tetragonal chromium(II,III) oxide (No. 141)
functional: r2SCAN+U
remark: the magnetic order is undecided
maximum magnetic moment on an individual atom: 3.02 μB
magnetization: 0.00 T

tetragonal ScCo$_{2}$B$_{2}$C (No. 139)
functional: r2SCAN
maximum magnetic moment on an individual atom: 0.91 μB
magnetization: 0.00 T
Fermi-level spin polarization magnitude: 0.0 %
E(lowest non-FM order) − E(FM): -28 meV per magnetic atom

HfNbCo3Ga (R3m)
functional: r2SCAN
maximum magnetic moment on an individual atom: 1.78 μB
magnetization: 0.77 T
Fermi-level spin polarization magnitude: 7 %
E(lowest non-FM order) − E(FM): 7.6 meV per magnetic atom

orthorhombic BaHo$_{2}$NiO$_{5}$ (No. 71)
functional: r2SCAN
remark: 4f moments left out
maximum magnetic moment on an individual atom: 1.54 μB
magnetization: 0.00 T
E(lowest non-FM order) − E(FM): -87 meV per magnetic atom

hexagonal BaCdBi (No. 187)
functional: r2SCAN+rVV10
remark: the magnetic order is undecided
maximum magnetic moment on an individual atom: 0.09 μB
magnetization: 0.05 T
Fermi-level spin polarization magnitude: 17 %

rhombohedral MgMn$_{2}$F$_{6}$ (No. 146)
functional: r2SCAN+U
maximum magnetic moment on an individual atom: 4.27 μB
magnetization: 0.00 T
E(lowest non-FM order) − E(FM): -16 meV per magnetic atom

orthorhombic CoTh$_{2}$N$_{3}$ (No. 71)
functional: r2SCAN
maximum magnetic moment on an individual atom: 0.39 μB
magnetization: 0.00 T
Fermi-level spin polarization magnitude: 0.0 %
E(lowest non-FM order) − E(FM): -7 meV per magnetic atom

rhombohedral SnNb$_{2}$Se$_{4}$ (No. 166)
functional: r2SCAN+rVV10
remark: the magnetic order is undecided
maximum magnetic moment on an individual atom: 0.06 μB
magnetization: 0.02 T
Fermi-level spin polarization magnitude: 29 %
E(lowest non-FM order) − E(FM): 0.4 meV per magnetic atom